Computed values

clean Ge(001)-(2×1) under −1.5% biaxial strain, reaction AsH3(g) → AsH2* + H* (dissociative adsorption) at the two atoms of one dimer (bare Ge and bare Ge), 2.48 nm² surface cell by RPBE//r2SCAN+rVV10 (remark: not checked against measurements) → E_ads of the unreacted molecule (negative = bound) -0.18 eV, reaction energy from separated reactants to product -0.97 eV